Calculated properties

HSE06+D3 gives triclinic C₈H₆N₂O₂S₄ (P1̄) a calculated minimum direct energy gap of 2.047 eV and a directional harmonic mean hole mass ⟨1/m_h*⟩⁻¹ of 0.887 m0.

r²SCAN+D4 predicts that CS2 (Pnma) (at 1.5 GPa) has a calculated minimum direct energy gap of 2.891 eV.